{"formula": "VTaO₄", "sg": "Cmmm", "case": "external pressure of 15 GPa", "xc": "PW91", "density of states within about 0.2 eV of the Fermi energy [states/eV per atom]": 0.547, "degree of spin polarisation around E_F [%]": 91.77, "largest atomic spin magnetic moment [μB]": 1.697}
{"formula": "SnPbCd₂Zn₄Te₈", "sg": "Pm", "case": "+2.4% equibiaxial strain in (010), other strain components zero", "xc": "DFT-PBE", "strain energy [meV/atom]": 6.572, "mean in-plane stress σ_∥ (positive = tensile) [GPa]": 1.336}